First-principles data

Calculations on Ni₈Gd₂P (Amm2) with DFT-r2SCAN yield a density of 8.98 g/cm³, an energy above competing phases of 18 meV/atom, a cohesive energy of 4.91 eV/atom and a states at Fermi level of 0.65 per eV per atom.

With DFT-r2SCAN, we obtain for TiCo₂Si (Fm3̄m) a density of 6.90 g/cm³, an energy above competing phases of -98 meV/atom, a cohesive energy of 5.39 eV/atom and a states at Fermi level of 0.20 per eV per atom.

Calculations on ThSb (Pm-3m) with DFT-r2SCAN yield a density of 10.09 g/cm³, an energy above competing phases of 164 meV/atom, a cohesive energy of 5.18 eV/atom and a states at Fermi level of 0.50 per eV per atom.

Calculations on Ni₂GeP (Pbcm) with DFT-r2SCAN yield a density of 7.08 g/cm³, an energy above competing phases of 30 meV/atom, a cohesive energy of 4.51 eV/atom and a states at Fermi level of 0.48 per eV per atom.

Calculations on Ga3Se (R-3m) with DFT-r2SCAN yield a density of 6.01 g/cm³, an energy above competing phases of 224 meV/atom, a cohesive energy of 2.88 eV/atom and a states at Fermi level of 0.32 per eV per atom.

With DFT-r2SCAN, we obtain for ZnAlAsS (R3m) a density of 3.89 g/cm³, an energy above competing phases of 3 meV/atom and a cohesive energy of 3.52 eV/atom.

Calculations on ordered Hf₀.₈₇₅Zr₀.₁₂₅O₂ (P1̄) with DFT-r2SCAN yield a density of 9.55 g/cm³, an energy above competing phases of 0 meV/atom and a cohesive energy of 7.78 eV/atom.

Calculations on LaNiP (P63/mmc) with DFT-r2SCAN yield a density of 6.60 g/cm³, an energy above competing phases of 11 meV/atom, a cohesive energy of 5.26 eV/atom and a states at Fermi level of 0.50 per eV per atom.

With DFT-r2SCAN, we obtain for Mg₂BaS₃ (Immm) a density of 3.35 g/cm³ and an energy above competing phases of 24 meV/atom.

Calculations on FeGe₂ (I4/mcm) with DFT-r2SCAN yield a density of 7.77 g/cm³, an energy above competing phases of 130 meV/atom, a cohesive energy of 4.05 eV/atom and a states at Fermi level of 0.15 per eV per atom. When FeGe2 (I4/mcm) is measured, the density is 7.7 g/cm³ (tetragonal).

Calculations on ScVO3 (Ibca) with r2SCAN+U yield a density of 4.29 g/cm³ and an energy above competing phases of 11 meV/atom.

Calculations on B2 TlCa with r2SCAN+rVV10 yield a density of 7.23 g/cm³, an energy above competing phases of -71 meV/atom, a cohesive energy of 2.82 eV/atom and a states at Fermi level of 0.43 per eV per atom.